First-principles data

1. amorphous In-Ga-Zn oxide (In:Ga:Zn = 2:3:1), O atom (bonded to 1 In and 2 Ga; 2.72 Å from the defect) at an O vacancy holding one H (charge -1; as H on metal; the missing O was bonded to 3 In and 1 Ga; nearest metals Ga at 2.0 Å, In at 2.3 Å, In at 2.3 Å, In at 2.4 Å and Ga at 2.8 Å): DFT-r2SCAN (remark: not checked against measurements; a learned potential made the glass; it may ionize in a larger cell; metals trap two of the electrons, and in HSE06 such forms are almost never as stable as charge +1; includes a lasting rearrangement of the glass; without the cell's charged background, about 0.2 eV higher per unit of positive charge; with the core hole its sign may differ) O 1s binding energy shift without final-state effects, relative to the O average in the defect-free film -0.13 eV, initial-state ΔBE(O 1s) vs. the same atom without the defect 0.14 eV
2. amorphous In-Ga-Zn oxide (In:Ga:Zn = 5:1:3), O atom (bonded to 1 In, 1 Ga and 2 Zn; 3.93 Å from the defect) at interstitial H (charge -1; as a hydroxyl; nearest metals Ga at 2.3 Å, Zn at 2.4 Å, In at 2.7 Å, Zn at 2.8 Å and In at 2.9 Å): DFT-r2SCAN (remark: not checked against measurements; a learned potential made the glass; it may ionize in a larger cell; metals trap two of the electrons, and in HSE06 such forms are almost never as stable as charge +1; includes a lasting rearrangement of the glass; without the cell's charged background, about 0.2 eV higher per unit of positive charge; with the core hole its sign may differ) O 1s binding energy shift without final-state effects, relative to the O average in the defect-free film -0.34 eV, initial-state ΔBE(O 1s) vs. the same atom without the defect -0.05 eV
3. a-InGaZnO (In:Ga:Zn = 2:1:3), O atom (bonded to 1 In and 3 Zn; 3.67 Å from the defect) at an O vacancy holding two H (charge 0; as two H on metals; the missing O was bonded to 4 In; nearest metals In at 2.2 Å, In at 2.3 Å, In at 2.4 Å, In at 2.8 Å and Zn at 3.0 Å): DFT-r2SCAN (remark: not checked against measurements; a learned potential made the glass; with the core hole its sign may differ) O 1s binding energy shift without final-state effects, relative to the O average in the defect-free film 0.41 eV, initial-state ΔBE(O 1s) vs. the same atom without the defect 0.20 eV
4. amorphous In-Zn mixed oxide with a molar In-to-Zn ratio of 1:3, O atom (bonded to 4 Zn; 3.27 Å from the defect) at an O vacancy (charge +2; the missing O was bonded to 2 In and 2 Zn; nearest metals Zn at 2.1 Å, Zn at 2.5 Å, In at 2.5 Å, Zn at 2.9 Å and In at 2.9 Å): DFT-r2SCAN (remark: not checked against measurements; a learned potential made the glass; includes a lasting rearrangement of the glass; without the cell's charged background, about 0.2 eV higher per unit of positive charge; with the core hole its sign may differ) O 1s binding energy shift without final-state effects, relative to the O average in the defect-free film 0.39 eV, initial-state ΔBE(O 1s) vs. the same atom without the defect 0.19 eV
5. a-InGaZnO (In:Ga:Zn = 3:1:1), O atom (bonded to 2 In, 1 Ga and 1 Zn; to 1 In, 1 Ga and 1 Zn without the defect; 3.69 Å from the defect) at an O vacancy holding two H (charge 0; as two H on metals; the missing O was bonded to 1 In and 2 Ga; nearest metals Ga at 2.0 Å, Ga at 2.2 Å, In at 2.7 Å, In at 3.4 Å and In at 3.6 Å): DFT-r2SCAN (remark: not checked against measurements; a learned potential made the glass; with the core hole its sign may differ) O 1s binding energy shift without final-state effects, relative to the O average in the defect-free film -0.09 eV, initial-state ΔBE(O 1s) vs. the same atom without the defect 0.11 eV
6. amorphous Ga-Zn oxide (Ga:Zn = 1:2), O atom (bonded to 4 Zn; 3.41 Å from the defect) at an O vacancy (charge +2; the missing O was bonded to 1 Ga and 2 Zn; nearest metals Zn at 1.7 Å, Ga at 2.6 Å, Zn at 3.1 Å, Zn at 3.2 Å and Ga at 3.3 Å): DFT-r2SCAN (remark: not checked against measurements; a learned potential made the glass; without the cell's charged background, about 0.2 eV higher per unit of positive charge; with the core hole its sign may differ) O 1s binding energy shift without final-state effects, relative to the O average in the defect-free film -0.63 eV, initial-state ΔBE(O 1s) vs. the same atom without the defect -0.20 eV
7. amorphous Ga2O3, O atom (bonded to 3 Ga; 3.10 Å from the defect) at an O vacancy (charge 0; the missing O was bonded to 3 Ga; nearest metals Ga at 1.6 Å, Ga at 1.8 Å, Ga at 2.1 Å, Ga at 3.1 Å and Ga at 3.3 Å): DFT-r2SCAN (remark: not checked against measurements; a learned potential made the glass; with the core hole its sign may differ) O 1s binding energy shift without final-state effects, relative to the O average in the defect-free film 0.38 eV, initial-state ΔBE(O 1s) vs. the same atom without the defect -0.28 eV
8. amorphous In-Ga mixed oxide with a molar In-to-Ga ratio of 2:1, O atom (neighbours Ga at 2.10 Å (which has 5 O), In at 2.13 Å (6 O), In at 2.15 Å (6 O), In at 2.22 Å (6 O)), quenched, defect-free, sample ID 5: DFT-r2SCAN (remark: not checked against measurements; a learned potential made the glass) O 1s binding energy shift without final-state effects, relative to the O average in the defect-free film -0.21 eV
9. a-InGaZnO (In:Ga:Zn = 1:4:1), O atom (bonded to 1 In, 1 Ga and 2 Zn; to 1 In, 1 Ga and 1 Zn without the defect; 2.27 Å from the defect) at interstitial H (charge -1; as H on metal; nearest metals Ga at 1.7 Å, Ga at 1.8 Å, Ga at 2.6 Å, Zn at 2.7 Å and In at 3.1 Å): DFT-r2SCAN (remark: not checked against measurements; a learned potential made the glass; usually not the lowest form at this charge; without the cell's charged background, about 0.2 eV higher per unit of positive charge; with the core hole its sign may differ) O 1s binding energy shift without final-state effects, relative to the O average in the defect-free film -0.05 eV, initial-state ΔBE(O 1s) vs. the same atom without the defect -0.23 eV
10. amorphous In-Zn mixed oxide with a molar In-to-Zn ratio of 2:1, O atom (bonded to 3 In and 2 Zn; to 2 In and 2 Zn without the defect; 3.51 Å from the defect) at an O vacancy (charge +2; the missing O was bonded to 3 In and 1 Zn; nearest metals In at 2.3 Å, Zn at 2.4 Å, In at 2.7 Å, In at 2.8 Å and In at 3.0 Å): DFT-r2SCAN (remark: not checked against measurements; a learned potential made the glass; includes a lasting rearrangement of the glass; without the cell's charged background, about 0.2 eV higher per unit of positive charge; with the core hole its sign may differ) O 1s binding energy shift without final-state effects, relative to the O average in the defect-free film -0.20 eV, initial-state ΔBE(O 1s) vs. the same atom without the defect 0.48 eV
11. amorphous Ga-Zn mixed oxide with a molar Ga-to-Zn ratio of 5:1, O atom (bonded to 3 Ga; 3.12 Å from the defect) at an O vacancy (charge 0; the missing O was bonded to 3 Ga and 1 Zn; nearest metals Ga at 1.4 Å, Ga at 1.8 Å, Zn at 2.6 Å, Ga at 2.8 Å and Ga at 3.5 Å): DFT-r2SCAN (remark: not checked against measurements; a learned potential made the glass; includes a lasting rearrangement of the glass; with the core hole its sign may differ) O 1s binding energy shift without final-state effects, relative to the O average in the defect-free film -0.69 eV, initial-state ΔBE(O 1s) vs. the same atom without the defect -0.35 eV
12. amorphous In-Zn mixed oxide with a molar In-to-Zn ratio of 5:1, O atom (bonded to 4 In; 2.78 Å from the defect) at an O vacancy (charge 0; the missing O was bonded to 3 In and 1 Zn; nearest metals In at 2.0 Å, In at 2.2 Å, In at 2.5 Å, Zn at 3.3 Å and In at 3.5 Å): DFT-r2SCAN (remark: not checked against measurements; a learned potential made the glass; it may ionize in a larger cell; with the core hole its sign may differ) O 1s binding energy shift without final-state effects, relative to the O average in the defect-free film 0.16 eV, initial-state ΔBE(O 1s) vs. the same atom without the defect 0.21 eV
13. amorphous InGaZnO4 (cooled at 3 K/ps), O atom (bonded to 1 In, 2 Ga and 1 Zn; to 1 In, 1 Ga and 2 Zn without the defect; 3.98 Å from the defect) at an O vacancy (charge +2; the missing O was bonded to 2 In and 1 Ga; nearest metals In at 2.0 Å, Ga at 2.1 Å, Ga at 2.5 Å, In at 2.7 Å and Ga at 3.3 Å): DFT-r2SCAN (remark: not checked against measurements; a learned potential made the glass; without the cell's charged background, about 0.2 eV higher per unit of positive charge; with the core hole its sign may differ) O 1s binding energy shift without final-state effects, relative to the O average in the defect-free film 0.47 eV, initial-state ΔBE(O 1s) vs. the same atom without the defect 0.29 eV
14. amorphous Ga-Zn mixed oxide with a molar Ga-to-Zn ratio of 1:5, O atom (bonded to 1 Ga and 2 Zn; 3.53 Å from the defect) at an O vacancy with one H 2.5 Å away (charge -1; as H on metal; the missing O was bonded to 1 Ga and 3 Zn; the metals nearest to the vacant site are Ga at 1.6 Å, Zn at 1.6 Å, Zn at 1.7 Å, Zn at 2.5 Å and Ga at 3.2 Å): DFT-r2SCAN (remark: not checked against measurements; a learned potential made the glass; metals trap two of the electrons, and in HSE06 such forms are almost never as stable as charge +1; without the cell's charged background, about 0.2 eV higher per unit of positive charge; with the core hole its sign may differ) O 1s binding energy shift without final-state effects, relative to the O average in the defect-free film -0.43 eV, initial-state ΔBE(O 1s) vs. the same atom without the defect -0.35 eV
15. amorphous Ga-Zn mixed oxide with a molar Ga-to-Zn ratio of 2:1, O atom (bonded to 1 Ga and 2 Zn; 1.61 Å from the defect) at interstitial H (charge +1; as a hydroxyl; nearest metals Ga at 2.4 Å, Ga at 2.6 Å, Zn at 2.6 Å, Ga at 2.6 Å and Zn at 3.2 Å): DFT-r2SCAN (remark: not checked against measurements; a learned potential made the glass; without the cell's charged background, about 0.2 eV higher per unit of positive charge; with the core hole its sign may differ) O 1s binding energy shift without final-state effects, relative to the O average in the defect-free film -0.33 eV, initial-state ΔBE(O 1s) vs. the same atom without the defect 0.47 eV
16. a-InGaZnO (In:Ga:Zn = 4:1:1), O atom (bonded to 4 In; 3.48 Å from the defect) at an O vacancy (charge 0; the missing O was bonded to 4 In; nearest metals In at 1.9 Å, In at 2.2 Å, In at 2.3 Å, In at 2.7 Å and In at 3.9 Å): DFT-r2SCAN (remark: not checked against measurements; a learned potential made the glass; with the core hole its sign may differ) O 1s binding energy shift without final-state effects, relative to the O average in the defect-free film 0.13 eV, initial-state ΔBE(O 1s) vs. the same atom without the defect 0.07 eV
17. amorphous In-Ga mixed oxide with a molar In-to-Ga ratio of 1:5, O atom (bonded to 1 In and 2 Ga; 2.99 Å from the defect) at interstitial H (charge -1; as H on metal; nearest metals Ga at 1.7 Å, In at 1.8 Å, Ga at 2.3 Å, In at 2.8 Å and Ga at 3.6 Å): DFT-r2SCAN (remark: not checked against measurements; a learned potential made the glass; usually not the lowest form at this charge; without the cell's charged background, about 0.2 eV higher per unit of positive charge; with the core hole its sign may differ) O 1s binding energy shift without final-state effects, relative to the O average in the defect-free film 0.43 eV, initial-state ΔBE(O 1s) vs. the same atom without the defect 0.23 eV
18. amorphous In-Zn mixed oxide with a molar In-to-Zn ratio of 1:2, O atom (bonded to 1 In and 3 Zn; to 2 In and 2 Zn without the defect; 2.45 Å from the defect) at an O vacancy holding two H (charge +2; as one H on metal and a hydroxyl; the missing O was bonded to 1 In and 3 Zn; nearest metals Zn at 1.9 Å, Zn at 2.0 Å, In at 2.2 Å, Zn at 2.2 Å and Zn at 2.8 Å): DFT-r2SCAN (remark: not checked against measurements; a learned potential made the glass; without the cell's charged background, about 0.2 eV higher per unit of positive charge; with the core hole its sign may differ) O 1s binding energy shift without final-state effects, relative to the O average in the defect-free film 0.63 eV, initial-state ΔBE(O 1s) vs. the same atom without the defect 0.48 eV
19. amorphous In-Ga-Zn oxide (In:Ga:Zn = 1:1:2), O atom (bonded to 1 Ga and 3 Zn; 2.98 Å from the defect) at an O vacancy (charge 0; the missing O was bonded to 1 Ga and 3 Zn; nearest metals Ga at 1.4 Å, Zn at 1.7 Å, Zn at 1.7 Å, Zn at 2.3 Å and Zn at 3.3 Å): DFT-r2SCAN (remark: not checked against measurements; a learned potential made the glass; with the core hole its sign may differ) O 1s binding energy shift without final-state effects, relative to the O average in the defect-free film 0.61 eV, initial-state ΔBE(O 1s) vs. the same atom without the defect 0.07 eV
20. amorphous In-Ga oxide (In:Ga = 1:1), O atom (bonded to 2 In and 1 Ga; 3.12 Å from the defect) at interstitial H (charge -1; as a hydroxyl; nearest metals Ga at 2.5 Å, In at 2.5 Å, In at 2.7 Å, In at 2.7 Å and In at 2.8 Å): DFT-r2SCAN (remark: not checked against measurements; a learned potential made the glass; it may ionize in a larger cell; metals trap two of the electrons, and in HSE06 such forms are almost never as stable as charge +1; includes a lasting rearrangement of the glass; without the cell's charged background, about 0.2 eV higher per unit of positive charge; with the core hole its sign may differ) O 1s binding energy shift without final-state effects, relative to the O average in the defect-free film -0.06 eV, initial-state ΔBE(O 1s) vs. the same atom without the defect 0.12 eV
21. a-InGaZnO (In:Ga:Zn = 1:2:1), O atom (bonded to 2 Ga and 1 Zn; 3.86 Å from the defect) at an O vacancy holding one H (charge -1; as H on metal; the missing O was bonded to 1 In and 2 Zn; nearest metals Zn at 1.7 Å, Zn at 1.9 Å, In at 2.3 Å, Ga at 3.3 Å and Ga at 3.7 Å): DFT-r2SCAN (remark: not checked against measurements; a learned potential made the glass; metals trap two of the electrons, and in HSE06 such forms are almost never as stable as charge +1; without the cell's charged background, about 0.2 eV higher per unit of positive charge; with the core hole its sign may differ) O 1s binding energy shift without final-state effects, relative to the O average in the defect-free film 0.06 eV, initial-state ΔBE(O 1s) vs. the same atom without the defect -0.06 eV
22. amorphous In2O3, O atom (bonded to 3 In; 3.38 Å from the defect) at interstitial H (charge +1; as a hydroxyl; nearest metals In at 2.6 Å, In at 2.7 Å, In at 2.8 Å, In at 2.9 Å and In at 2.9 Å): DFT-r2SCAN (remark: not checked against measurements; a learned potential made the glass; without the cell's charged background, about 0.2 eV higher per unit of positive charge; with the core hole its sign may differ) O 1s binding energy shift without final-state effects, relative to the O average in the defect-free film -0.40 eV, initial-state ΔBE(O 1s) vs. the same atom without the defect 0.13 eV
23. amorphous In-Ga mixed oxide with a molar In-to-Ga ratio of 1:2, O atom (bonded to 1 In and 2 Ga; 3.14 Å from the defect) at interstitial H (charge +1; as a hydroxyl; nearest metals Ga at 2.2 Å, Ga at 2.4 Å, Ga at 2.5 Å, In at 2.9 Å and Ga at 3.3 Å): DFT-r2SCAN (remark: not checked against measurements; a learned potential made the glass; without the cell's charged background, about 0.2 eV higher per unit of positive charge; with the core hole its sign may differ) O 1s binding energy shift without final-state effects, relative to the O average in the defect-free film 0.30 eV, initial-state ΔBE(O 1s) vs. the same atom without the defect 0.34 eV
24. a-InGaZnO (In:Ga:Zn = 1:1:4), O atom (bonded to 2 Ga and 2 Zn; to 2 Ga and 1 Zn without the defect; 2.80 Å from the defect) at an O vacancy with one H 3.8 Å away (charge -1; as H on metal; the missing O was bonded to 1 In, 1 Ga and 2 Zn; the metals nearest to the vacant site are Zn at 1.6 Å, In at 1.6 Å, Zn at 2.1 Å, Zn at 2.4 Å and Ga at 2.9 Å): DFT-r2SCAN (remark: not checked against measurements; a learned potential made the glass; it may ionize in a larger cell; metals trap two of the electrons, and in HSE06 such forms are almost never as stable as charge +1; without the cell's charged background, about 0.2 eV higher per unit of positive charge; with the core hole its sign may differ) O 1s binding energy shift without final-state effects, relative to the O average in the defect-free film -0.03 eV, initial-state ΔBE(O 1s) vs. the same atom without the defect -0.13 eV
25. amorphous Ga-Zn mixed oxide with a molar Ga-to-Zn ratio of 1:1, O atom (bonded to 1 Ga and 3 Zn; 3.61 Å from the defect) at interstitial H (charge +1; as a hydroxyl; nearest metals Zn at 2.3 Å, Zn at 2.4 Å, Zn at 2.4 Å, Zn at 2.6 Å and Ga at 3.6 Å): DFT-r2SCAN (remark: not checked against measurements; a learned potential made the glass; without the cell's charged background, about 0.2 eV higher per unit of positive charge; with the core hole its sign may differ) O 1s binding energy shift without final-state effects, relative to the O average in the defect-free film 0.15 eV, initial-state ΔBE(O 1s) vs. the same atom without the defect 0.31 eV
26. a-InGaZnO (In:Ga:Zn = 3:2:1), O atom (bonded to 2 In and 1 Ga; 3.36 Å from the defect) at an O vacancy holding two H (charge 0; as two H on metals; the missing O was bonded to 2 In, 1 Ga and 1 Zn; nearest metals Zn at 1.7 Å, Ga at 2.0 Å, In at 2.8 Å, In at 2.8 Å and In at 3.2 Å): DFT-r2SCAN (remark: not checked against measurements; a learned potential made the glass; includes a lasting rearrangement of the glass; with the core hole its sign may differ) O 1s binding energy shift without final-state effects, relative to the O average in the defect-free film 0.18 eV, initial-state ΔBE(O 1s) vs. the same atom without the defect 0.10 eV
27. amorphous In-Zn oxide (In:Zn = 1:1), O atom (bonded to 4 Zn; to 3 Zn without the defect; 2.62 Å from the defect) at an O vacancy with one H 2.2 Å away (charge -1; as H on metal; the missing O was bonded to 2 In and 1 Zn; the metals nearest to the vacant site are Zn at 1.7 Å, In at 1.7 Å, In at 1.9 Å, Zn at 3.1 Å and Zn at 3.5 Å): DFT-r2SCAN (remark: not checked against measurements; a learned potential made the glass; it may ionize in a larger cell; metals trap two of the electrons, and in HSE06 such forms are almost never as stable as charge +1; without the cell's charged background, about 0.2 eV higher per unit of positive charge; with the core hole its sign may differ) O 1s binding energy shift without final-state effects, relative to the O average in the defect-free film -0.38 eV, initial-state ΔBE(O 1s) vs. the same atom without the defect -0.03 eV
28. a-InGaZnO (In:Ga:Zn = 2:1:1), O atom (neighbours Zn at 1.93 Å (which has 4 O), In at 2.09 Å (6 O), In at 2.13 Å (5 O); 2.51 Å from the defect) at an O vacancy with one H 2.6 Å away (charge -1; as H on metal; the missing O was bonded to 2 In and 2 Zn; the metals nearest to the vacant site are Zn at 1.6 Å, In at 1.9 Å, In at 2.1 Å, Zn at 2.5 Å and Zn at 3.5 Å): DFT-r2SCAN (remark: not checked against measurements; a learned potential made the glass; metals trap two of the electrons, and in HSE06 such forms are almost never as stable as charge +1; without the cell's charged background, about 0.2 eV higher per unit of positive charge; with the core hole its sign may differ) O 1s binding energy shift without final-state effects, relative to the O average in the defect-free film -0.46 eV, initial-state ΔBE(O 1s) vs. the same atom without the defect -0.97 eV
29. amorphous In-Ga-Zn oxide (In:Ga:Zn = 1:3:6), O atom (bonded to 2 Ga and 1 Zn; 3.66 Å from the defect) at an O vacancy with one H 2.3 Å away (charge -1; as H on metal; the missing O was bonded to 1 Ga and 3 Zn; the metals nearest to the vacant site are Ga at 1.5 Å, Zn at 1.7 Å, Zn at 1.7 Å, Zn at 2.6 Å and In at 3.4 Å): DFT-r2SCAN (remark: not checked against measurements; a learned potential made the glass; metals trap two of the electrons, and in HSE06 such forms are almost never as stable as charge +1; without the cell's charged background, about 0.2 eV higher per unit of positive charge; with the core hole its sign may differ) O 1s binding energy shift without final-state effects, relative to the O average in the defect-free film 0.45 eV, initial-state ΔBE(O 1s) vs. the same atom without the defect -0.02 eV
30. a-InGaZnO (In:Ga:Zn = 10:1:1), O atom (bonded to 1 In and 3 Zn; 3.56 Å from the defect) at interstitial H (charge -1; as a hydroxyl; nearest metals Ga at 2.4 Å, In at 2.6 Å, In at 2.7 Å, In at 2.7 Å and In at 3.2 Å): DFT-r2SCAN (remark: not checked against measurements; a learned potential made the glass; metals trap two of the electrons, and in HSE06 such forms are almost never as stable as charge +1; includes a lasting rearrangement of the glass; without the cell's charged background, about 0.2 eV higher per unit of positive charge; with the core hole its sign may differ) O 1s binding energy shift without final-state effects, relative to the O average in the defect-free film 0.28 eV, initial-state ΔBE(O 1s) vs. the same atom without the defect 0.39 eV